First-principles data

- hydroxylated monoclinic HfO2(-111), with 2.3 terminal OH and 2.3 bridging OH per nm², surface Hf atom (bonded to 6 O, and to N of the adsorbate; 1.8 Å below the adsorbate-free surface's top heavy atom; one of 2 alike) beside the adsorbed product of the step O-H* + Sb(NMe2)3 → O-Sb(NMe2)2* + HNMe2, coverage 0.76 per nm²: r2SCAN ΔSCF on r2SCAN+rVV10 geometries (remark: its lab check passed, but had no case like this; the product may have lower forms; less sure, as electrons probably drifted into a level that the hole pulls down; less sure for a transition metal in a compound) Hf 4f7/2 core-level shift with respect to the substrate line 0.06 eV, ΔBE_final(Hf 4f7/2) vs. substrate peak 0.07 eV